r²SCAN gives a Ga atom (bonded to 4 O; 2.34 Å from the defect) at interstitial H (charge +1; as a hydroxyl; nearest metals Ga at 2.3 Å, Ga at 2.3 Å, Zn at 2.5 Å, In at 2.9 Å and In at 3.0 Å) in low-density a-InGaZnO₄ (ρ = 5.53 g/cm³) (remark: such values missed their lab check; a learned potential made the glass; includes a lasting rearrangement of the glass) a C_Q(⁷¹Ga) of -21.7 MHz and a quadrupolar asymmetry of 0.28.